DFT results

Formula	Symmetry	System	Functional	Result
Sc3SiC	Pm-3m, #221	-	HSE12	electronic density of states near the Fermi level (within about 0.4 eV) 0.344 states/eV per atom; Hill shear modulus 100.9 GPa; Hill-averaged Young's modulus 236.2 GPa; elastic stiffness constant C11 279.9 GPa; elastic stiffness constant C12 38.97 GPa; elastic stiffness constant C44 89.67 GPa
La2IrPt3Si4	P-4m2	Pd substituting for Pt (4-fold site), 1 in 12	r²SCAN+rVV10	electronic density of states near the Fermi level (within about 0.4 eV) 0.453 states/eV per atom